Simulation summary

Ru(0001) surface with a 1/4 ML p(2×2) oxygen adlayer in hcp hollow sites, Cl atom (in Cl3Si; bonded to Si; Cl-Si 2.05 Å) of the adsorbed product of the step Si2Cl6 → SiCl3* + SiCl3* (SiCl3 = trichlorosilyl), surface coverage 0.99 nm⁻²; RPBE ΔSCF on r2SCAN+rVV10 geometries (remark: its lab check passed, but had no case like this; the product may have lower forms); Cl 2p3/2 BE (vs. EF, one-point calibration to experiment) 199.36 eV
pristine (001) facet of C54-type TiSi2, Cl atom (in C2H6ClSi; bonded to Si, and to Ti of the surface) of reacted SiMe2Cl2 (split into C2H6ClSi (on Si and Ti) and Cl (on Ti)), surface coverage 0.64 nm⁻²; RPBE ΔSCF on r2SCAN+rVV10 geometries (remark: its lab check passed, but had no case like this; the thin slab distorts; the surface is metastable, as it has a lower form; other products may be lower); Cl 2p3/2 BE (vs. EF, one-point calibration to experiment) 200.01 eV
bare anatase TiO2(101), Cl atom (bonded to Si; one of 5 alike) of intact adsorbed Si2Cl6, coverage 0.86 per nm²; HSE06 ΔSCF on r2SCAN+rVV10 geometries (remark: its lab check passed, but had no case like this; at best metastable, as a reacted form is lower); Cl 2p3/2 binding energy (referenced to the vacuum level of the adsorbate-free surface, calibrated to one measured line) 205.90 eV
clean (0001) surface of hexagonal La2O3, Cl atom (in Cl4Si2; bonded to Si, and to La of the surface; one of 2 alike) of reacted Si2Cl6 (split into Cl4Si2 (on La and O) and 2 × Cl (on La)), surface coverage 0.83 nm⁻²; HSE06 ΔSCF on r2SCAN+rVV10 geometries (remark: its lab check passed, but had no case like this; other products may be lower; a little less sure, as it converged slowly); Cl 2p3/2 binding energy (referenced to the vacuum level of the adsorbate-free surface, calibrated to one measured line) 204.27 eV